First-principles data

reaction MoH2Cp2* → MoHCp2* + H* on Mo(110) precovered with 11.4 NH per nm², lateral cell area: 1.75 nm²
functional: optB88-vdW//rev-vdW-DF2
remark: the same calculation in rev-vdW-DF2 missed its lab check on clean surfaces' barriers; it binds differently on the clean surface
ΔΔE_TS (covered − clean, each vs. gas phase): 4.91 eV

reaction RuCp2* → Ru(Cp)* + (Cp)* on Ru(0001) precovered with 10.1 O per nm², lateral cell area: 1.59 nm²
functional: optB88-vdW//rev-vdW-DF2
remark: the same calculation in rev-vdW-DF2 missed its lab check on clean surfaces' barriers; DFT didn't follow the whole path; it binds differently on the clean surface; the clean surface's value is doubtful
ΔΔE_TS (covered − clean, each vs. gas phase): 0.64 eV